Computed values

We ran PBEsol on SnSiO4 in C2 (on the lattice of GeSiO4) and found that its avg. NN distance rNN is 1.754 angstrom and its mean bond length between the Sn site and its 4 nearest neighbours is 1.950 angstrom.

We ran PBEsol on a sheet of Zn2PBr (-0.75% uniaxial strain along a shortest lattice vector) and found that its avg. NN distance rNN is 2.351 angstrom, its vertical distance between the top and bottom atoms is 3.630 angstrom, its shortest P–neighbor distance in the first coordination shell is 2.249 angstrom, its distance from P to its farthest first-shell neighbor is 2.284 angstrom and its lateral strain ε_lat (in-plane) is 0.358 %.

When HfSi4C3Ge2 in I-4m2 (under uniaxial strain of -3% in the [001] direction, other dimensions fixed) is calculated with PBEsol, the avg. NN distance rNN is 2.017 angstrom, the shortest Si–neighbor distance in the first coordination shell is 1.891 angstrom and the distance from Si to its farthest first-shell neighbor is 1.948 angstrom.

We ran PBEsol on a 2D sheet of Bi2SSeTe (in-plane εxx = εyy = +1.5%) and found that its avg. NN distance rNN is 2.891 angstrom, its vertical distance between the top and bottom atoms is 7.013 angstrom, its shortest Te–neighbor distance in the first coordination shell is 3.216 angstrom and its distance from Te to its farthest first-shell neighbor is 3.217 angstrom.

When Al2InN3 in Cmc21 (same cell size and shape as YAl2N3) is calculated with PBEsol, the avg. NN distance rNN is 1.964 angstrom and the mean bond length between the In site and its 4 nearest neighbours is 2.197 angstrom.

When wurtzite CuCl (under uniaxial strain of -3% in the [11-20] direction, other dimensions fixed) is calculated with PBE, the avg. NN distance rNN is 2.302 angstrom, the shortest Cu–neighbor distance in the first coordination shell is 2.302 angstrom and the distance from Cu to its farthest first-shell neighbor is 2.342 angstrom.

We ran PBEsol on a 2D sheet of HfS2 and found that its avg. NN distance rNN is 2.527 angstrom, its vertical distance between the top and bottom atoms is 2.889 angstrom, its lattice parameter a is 3.590 angstrom and its mean bond length between the Hf site and its 6 nearest neighbours is 2.527 angstrom.

When Au3Na4 in Cmmm (+1% (001) biaxial strain, out-of-plane dimension fixed) is calculated with PBEsol, the avg. NN distance rNN is 2.836 angstrom, the shortest Au–neighbor distance in the first coordination shell is 2.836 angstrom and the distance from Au to its farthest first-shell neighbor is 3.085 angstrom.

When CdGeS3 in R3m (same cell size and shape as ZnGeS3) is calculated with PBE+D3(BJ), the avg. NN distance rNN is 2.481 angstrom and the mean bond length between the Cd site and its 3 nearest neighbours is 2.504 angstrom.

We ran PBE on Ge2V3C3Sn2 in P3m1 (same cell size and shape as Ge2Si3C3Sn2) and found that its avg. NN distance rNN is 2.138 angstrom and its mean first-shell distance ⟨R⟩ for the V site is 2.061 angstrom.

We ran PBEsol on AlGaO3 in R3 (+3% (0001) biaxial strain, out-of-plane dimension fixed) and found that its avg. NN distance rNN is 1.923 angstrom, its shortest Al–neighbor distance in the first coordination shell is 1.895 angstrom and its distance from Al to its farthest first-shell neighbor is 2.031 angstrom.

We ran PBEsol on GeTiO4 in P-3m1 (+2.25% uniaxial strain along [11-20], other dimensions held) and found that its avg. NN distance rNN is 1.766 angstrom, its shortest Ge–neighbor distance in the first coordination shell is 1.747 angstrom and its distance from Ge to its farthest first-shell neighbor is 1.760 angstrom.

We ran PBE on Sn2Cu3Ag2Pd in Pm ([010]–[001] shear strain: +3%) and found that its avg. NN distance rNN is 2.751 angstrom, its shortest Pd–neighbor distance in the first coordination shell is 2.766 angstrom and its distance from Pd to its farthest first-shell neighbor is 3.039 angstrom.

When a 2D sheet of Ge2MnSe4 is calculated with rev-vdW-DF2, the avg. NN distance rNN is 2.532 angstrom, the vertical distance between the top and bottom atoms is 10.63 angstrom, the lattice parameter a is 3.658 angstrom and the mean bond length between the Se site and its 3 nearest neighbours is 2.530 angstrom.

We ran r²SCAN on ZnMg2Se2S in Cmc21 (same cell size and shape as Mg2CdSe2S) and found that its avg. NN distance rNN is 2.484 angstrom and its mean bond length between the Zn site and its 4 nearest neighbours is 2.472 angstrom.

We ran r²SCAN on Mg2Cd2SeTe3 in Cm (+1.6% uniaxial strain along [001], other dimensions held) and found that its avg. NN distance rNN is 2.731 angstrom, its shortest Se–neighbor distance in the first coordination shell is 2.651 angstrom and its distance from Se to its farthest first-shell neighbor is 2.721 angstrom.